crystal & system & method & remark & electrostatic potential step at 2 V/nm [mV] \\
\hline
α-In2Se3-type monolayer of Al2Se3 in its polar form & the polar form is taken with its fourfold metal below and sixfold above, in an applied vertical field D/ε0, positive upward, atoms held fixed, steps are vacuum above minus below, without the applied field's own drop & PBEsol & not checked against measurements & -186.5 \\